Simulation summary

* VIr₇ [Fm3̄m], neutral N in an interstitial position (Nᵢ), 32-atom host supercell: rMGGAC density of states within about 0.4 eV of the Fermi energy 0.725 states/eV per atom
* Hf3TaNb3C7 [Cm]: M06-SX density of states within about 0.4 eV of the Fermi energy 0.182 states/eV per atom